When TiN (001) (rock salt type) with an Ir (111) overlayer is calculated with r2SCAN+rVV10, the interface separation energy is 3.00 J/m^2, the work of adhesion W_ad (at most 2γ_metal) is 3.00 J/m^2, the Young's contact angle is 88.2 deg and the metal–substrate distance is 2.23 angstrom. We ran r2SCAN+rVV10 on Fm-3m CaS(100) on I-4 ZnIn2Se4(100) and found that its work of separation per unit area is 0.278 J/m^2, its smallest cross-interface atomic separation is 3.26 angstrom and its interfacial dipole energy is -0.367 eV.